Computed values

- HfCoPtZn (F-43m): r²SCAN unscreened Drude plasma energy 3.90 eV, first (lowest) plasmon energy 14.81 eV, solar absorptance αs (opaque) 48 %, visible transmittance T_vis at a film thickness of 10 nm 25 %, average interband ε₂ between 800 and 2500 nm 24
- Sm2Te4O11 (No. 15): r²SCAN (remark: 4f levels left out) calculated aV (lowest direct gap) 1.78 eV, bulk modulus under hydrostatic loading 52.5 GPa
- AlTiY2N (No. 123): r²SCAN unscreened Drude plasma energy 2.11 eV, unscreened plasma energy (minimum over polarisation directions) 1.86 eV, first (lowest) plasmon energy 13.90 eV, solar absorptance αs (opaque) 51 %, visible transmittance T_vis at a film thickness of 10 nm 26 %, bandwidth of hyperbolic dispersion 0.00 eV
- YZrMn4Ge4 (P4/mmm): r²SCAN volume-normalized absorption cross section of a small nanosphere in water (400–700 nm) 12 μm²/μm³, volume-normalized absorption cross section of a small nanosphere in water (700–1350 nm) 5.7 μm²/μm³
- γ-LiFeO2 (I41/amd): r2SCAN+U 3d orbital population per Fe atom (occupied states) 5.7, barycentre of the filled part of the Fe 3d band referenced to the valence band edge Ev -5.60 eV, 2p orbital population per O atom (occupied states) 5.3, barycentre of the filled part of the O 2p band referenced to the valence band edge Ev -2.68 eV
- Y5La2 (No. 15): r²SCAN Bader volume averaged over La sites 38.1 Å³, Bader volume averaged over Y sites 34.0 Å³
- InRhNiY (No. 216): r²SCAN interband part of Im ε(ω) at a photon energy of 3 eV 7.8, interband part of Im ε(ω) at a photon energy of 5 eV 9.0
- FeSrNaF6 (No. 19): r2SCAN+U shifted to the HSE06 gap long-wavelength index of refraction 1.45, optical permittivity ε_opt 2.10, refractive index at 589 nm 1.46, static electronic birefringence 0.004, Δn(589 nm) 0.004, Vd 60